Calculated properties

| Compound | Space group | System | Method | Remark | Formation energy E_f [eV] |
|---|---|---|---|---|---|
| hexagonal Ca3Mg2Au3 | P63/mcm, no. 193 | neutral Mg on the Ca site, 32-atom supercell, referenced to the pure elements | AM05 | doubtful: it includes the strain energy of another functional's geometry | 0.50 |